single Sc atom on freestanding 1T-TiS₂ monolayer with two S vacancies at nearest sites on opposite faces / HSE06+rVV10 on r2SCAN+rVV10 geometries (remark: the same calculation in r2SCAN+rVV10 missed its lab check; the empty opening is metastable) / ETS − E_free atom for penetration through the sheet -4.25 eV / energy difference between the penetration transition state and an adatom on the pristine sheet, positive if the transition state is higher 1.22 eV
one O atom on free-standing graphene with a four-atom hole (one C and its three neighbours) whose 6 rim atoms each carry one H / rev-vdW-DF2 on r2SCAN+rVV10 geometries (remark: r2SCAN+rVV10 missed the one such barrier measured; partly strain, at r2SCAN+rVV10's lattice constant) / TS energy for crossing the sheet (free-atom reference) -2.42 eV / energy relative to ½ O₂ at the transition state for passing through 0.64 eV / transmission transition-state energy referenced to the adsorbed atom on the undefected layer -0.25 eV
single C atom on suspended monolayer h-BN with a tetravacancy formed by removing one N and its three nearest neighbours, its 6 edge atoms substituted by O / r2SCAN+rVV10 (remark: not checked against measurements; the atom pulls one of the sheet's from its place; roughly relaxed, and needn't be a minimum or a saddle) / energy with respect to the isolated atom, constrained at the neck of the widest channel 0.16 eV
single Se atom on free-standing 1L h-BN with a 21.8° 5–7 tilt grain boundary and N–N bonds, the relaxed defect's two sides differ, and one is called the upper / RPBE-D3(0) on r2SCAN+rVV10 geometries (remark: r2SCAN+rVV10 missed the one such barrier measured; bonds of the sheet break open; partly strain, at r2SCAN+rVV10's lattice constant) / TS energy for crossing the sheet (free-atom reference) 2.20 eV / transmission transition-state energy referenced to the adsorbed atom on the undefected layer 2.61 eV
single Nb atom on free-standing monolayer 1H-WS₂ with one S of the top layer substituted by O / r2SCAN+rVV10 (remark: this method missed its lab check) / ETS − E_free atom for penetration through the sheet 0.58 eV / relative energy of the pass-through transition state (zero: Nb atom in its bulk) 7.35 eV / energy difference between the penetration transition state and an adatom on the pristine sheet, positive if the transition state is higher 2.65 eV
one Cl atom on free-standing graphene with a divacancy whose 4 rim atoms are replaced by N and O in turn / rev-vdW-DF2 on r2SCAN+rVV10 geometries (remark: r2SCAN+rVV10 missed the one such barrier measured; bonds of the sheet break open; partly strain, at r2SCAN+rVV10's lattice constant) / TS energy for crossing the sheet (free-atom reference) 1.05 eV / energy relative to ½ Cl₂ at the transition state for passing through 2.46 eV / transmission transition-state energy referenced to the adsorbed atom on the undefected layer 2.11 eV
one gallium atom on an unsupported 1H-MoTe₂ monolayer with a pair of tellurium vacancies stacked directly above one another in the two faces / RPBE on r2SCAN+rVV10 geometries (remark: the same calculation in r2SCAN+rVV10 missed its lab check) / ETS − E_free atom for penetration through the sheet -1.23 eV / energy difference between the penetration transition state and an adatom on the pristine sheet, positive if the transition state is higher -0.47 eV
one H atom on free-standing monolayer h-BN with a single B vacancy whose 3 rim atoms are replaced by O / HSE06-D3(BJ) on r2SCAN+rVV10 geometries (remark: r2SCAN+rVV10 missed the one such barrier measured; partly strain, at r2SCAN+rVV10's lattice constant) / TS energy for crossing the sheet (free-atom reference) 1.26 eV / energy relative to ½ H₂ at the transition state for passing through 3.52 eV / transmission transition-state energy referenced to the adsorbed atom on the undefected layer 1.29 eV
one Sc atom on free-standing pristine monolayer GaSe / r2SCAN+rVV10 (remark: this method missed its lab check; may not be converged) / ETS − E_free atom for penetration through the sheet -1.74 eV / relative energy of the pass-through transition state (zero: Sc atom in its bulk) 2.46 eV
one F atom on free-standing graphene with a divacancy rebuilt as three pentagons and three heptagons / rev-vdW-DF2 on r2SCAN+rVV10 geometries (remark: r2SCAN+rVV10 missed the one such barrier measured; bonds of the sheet break open; partly strain, at r2SCAN+rVV10's lattice constant) / TS energy for crossing the sheet (free-atom reference) 1.33 eV / energy relative to ½ F₂ at the transition state for passing through 2.50 eV / transmission transition-state energy referenced to the adsorbed atom on the undefected layer 3.22 eV
one N atom on defective freestanding ML 1H-WS₂ (single S vacancy in the top plane) / r2SCAN+rVV10 (remark: r2SCAN+rVV10 missed the one such barrier measured; a lower path may be missing) / TS energy for crossing the sheet (free-atom reference) 1.32 eV / energy relative to ½ N₂ at the transition state for passing through 6.09 eV / transmission transition-state energy referenced to the adsorbed atom on the undefected layer 2.23 eV
one B atom on free-standing monolayer 1H-WS₂ with a double S vacancy spanning both faces at minimum separation / rev-vdW-DF2 on r2SCAN+rVV10 geometries (remark: r2SCAN+rVV10 missed the one such barrier measured; bonds of the sheet break open; partly strain, at r2SCAN+rVV10's lattice constant) / TS energy for crossing the sheet (free-atom reference) -4.44 eV / transmission transition-state energy referenced to the adsorbed atom on the undefected layer -2.40 eV